Computed values

With r2SCAN, we obtain for BaAs (P6̄2m) a volume of 36.4 Å³/atom.